Calculated properties

a-SiO$_2$ with 4.1 OH/nm², etch step (*O)3Si(OH) + HI(g) → (*O)3SiI + H2O(g) (HI replacing OH), initial d(Si–O) = 1.59, 1.61, 1.64, 1.65 Å at one Si site, 1.45 nm² supercell
functional: r2SCAN+rVV10
remark: one patch of a glass that a learned potential made; one site of one small amorphous model; the surface is metastable, as it has a lower form
Bader charge on the reacting Si atom in the transition state: 3.06 e
Bader charge on the reacting O atom in the transition state: -1.22 e
Bader charge on the reacting I atom in the transition state: -0.54 e
Bader charge on the reacting H atom in the transition state: 0.60 e